Calculated properties

An In atom (bonded to 6 O; 3.98 Å from the defect) at two interstitial H from a split H2 (charge 0; as one H on metal and a hydroxyl; the metals nearest to either H are Zn at 1.8 Å, In at 2.0 Å, Zn at 2.5 Å, In at 2.6 Å and In at 2.6 Å) in amorphous In-Zn-O with In:Zn = 2:1 was studied in r2SCAN (remark: not checked against measurements; a learned potential made the glass; with the core hole its sign may differ), where its initial-state In 1s binding energy relative to the average for indium in the defect-free film equals -0.46 eV and its initial-state contribution to the In 1s binding energy shift, referenced to the same atom with no defect present equals -0.05 eV.